First-principles data

LaPd₂Ge₂ (space group I4/mmm), strained +6.75% in shear between [100] and [001] by MS2 -> near-Fermi-level density of states (DOS, window half-width ≈ 0.2 eV) 0.531 states/eV per atom
Al3Ga5N8 (space group Pmm2) by DFT-LDA -> cell volume per atom 12.0 Å3/atom
FeAs2 (space group Pnnm), on the lattice of RuAs2 by GW (G0W0@PBE) (remark: doubtful: the step to a band edge, which was taken from another method's bands, may not hold here) -> theoretical band gap 0.34 eV; vs expt.: unstrained FeAs2 (marcasite/loellingite type, Pnnm): band gap = 0.22 eV (thermal gap, from slope Eg/2kT, intrinsic above 170 K, resistivity vs temperature)
Os (space group P63/mmc), +0.75% biaxial strain in the (0001) plane by GGA-PBEsol -> a-axis lattice constant 2.750 angstrom, cell length c 4.293 angstrom, crystallographic density D_x 22.47 g/cc, ⟨d_NN⟩ 2.670 angstrom, minimum distance from Os to its nearest neighbors 2.670 angstrom, maximum first-shell bond length around osmium 2.750 angstrom; vs expt.: unstrained Os (hcp, P63/mmc): a = 2.74, c = 4.32 Å (298 K), density = 22.48 g/cm³ (293 K)
Ti (space group Fm-3m) by AM05 -> bulk modulus B 114 GPa; vs expt.: Ti (α, P63/mmc): bulk modulus = 108.4 GPa
NiSi₂ (space group I4/mcm), (001)-plane biaxial strain: +2.4% by r²SCAN -> theoretical band gap 0.00 eV
Mn2NCl (space group P3m1), spins alternating (11-20) planes by revTPSS (remark: doubtful: it includes the strain energy of another functional's geometry) -> ΔE vs. FM start -174.8 meV per Mn atom
MnZn3SeTe3 (space group Amm2), at 4 GPa by HSE -> theoretical band gap 1.72 eV